Computed values

## P4/mcc NbTe4(100) deposited on P63/mmc Zr(10-10)
r2SCAN+rVV10 results
work of separation per unit area: 2.49 J/m²
shortest interatomic distance across the interface: 2.76 Å
work function of NbTe4 minus that of Zr: 1.01 eV

## P63mc AlN(11-20) deposited on Fm-3m Pt(111)
r2SCAN+rVV10 results
remark: this method missed its lab check
bulk static εzz of the film material (z along the film normal): 7.74
surface-normal component of the film material's bulk electronic dielectric tensor: 4.19

## Zn contact on O-terminated diamond(110)
r2SCAN with HSE06 band edges results
remark: this method failed its lab check
Schottky barrier height for electrons: 3.69 eV
Schottky barrier height for holes: 1.60 eV

## Pbam Bi2Al4O9(001) with an Im-3m K(110) overlayer
r2SCAN+rVV10 with HSE06 band edges results
remark: this method failed a lab check: a barrier's change between two metals on one substrate
Schottky barrier height for electrons: 1.41 eV
Schottky barrier height for holes: 2.45 eV

## Pnna GeAsSe(001) with a P-6m2 NbN(10-10) overlayer
r2SCAN+rVV10 with HSE06 band edges results
remark: this method failed a lab check: a barrier's change between two metals on one substrate
Schottky barrier height for electrons: 1.72 eV
Schottky barrier height for holes: 0.56 eV

## InP0.0625As0.9375/Ga0.875In0.125As interface on a (001) InP substrate
HSE06 + spin-orbit coupling results
barrier height for electrons going from InP0.0625As0.9375 to Ga0.875In0.125As: 0.252 eV
barrier height for holes going from InP0.0625As0.9375 to Ga0.875In0.125As: -0.024 eV
computed band gap Eg of InP0.0625As0.9375: 0.388 eV
computed band gap Eg of Ga0.875In0.125As: 0.616 eV

## AgNbO3/SrTi0.5Sn0.5O3 interface on a (001) AgNbO3 substrate
a dielectric-dependent hybrid + spin-orbit coupling results
remark: this method failed a lab check: barrier for electrons
barrier height for electrons going from AgNbO3 to SrTi0.5Sn0.5O3: 1.894 eV

## CuAu(101) deposited on ZnO(10−10) (wurtzite structure)
r2SCAN+rVV10 results
equilibrium interfacial distance d0: 2.19 Å

## I4/mcm CuAl2(110) deposited on Pbcm PbO(100)
r2SCAN+rVV10 results
shortest interatomic distance across the interface: 1.80 Å
interface dipole potential: 1.53 eV

## Ni2Si contact on CdS(000-1)
r2SCAN results
interfacial energy γ: 1.37 J/m²

## crystalline NbZn on amorphous ZrO2
r2SCAN with HSE06 band edges results
remark: a learned potential made the glass; doubtful
Schottky barrier height for holes: 3.986 eV

## CuS contact on Ge(111)
r2SCAN with HSE06 band edges results
remark: this method failed its lab check
Schottky barrier height for electrons: 0.52 eV
Schottky barrier height for holes: 0.13 eV

## Cc Cu2GeSe3(010)/R-3m SrCN2(01-12) junction
r2SCAN+rVV10 with HSE06 band edges results
barrier height for holes going from Cu2GeSe3 to SrCN2: 2.57 eV
barrier height for electrons going from SrCN2 to Cu2GeSe3: -1.35 eV

## Lu contact on CdTe(001)
r2SCAN results
interfacial energy γ: -1.38 J/m²

## Rh(001) deposited on HfSiO4(101) (zircon structure)
r2SCAN+rVV10 results
remark: this method failed a lab check: a work of adhesion's change between two substrates
interface separation energy: 1.87 J/m²
work of adhesion (lesser of the work of separation and twice the metal surface energy): 1.87 J/m²
angle of contact: 113 deg

## Hf5Si3 on Si(110), with segregated Sn
r2SCAN results
interfacial energy γ: 1.03 J/m²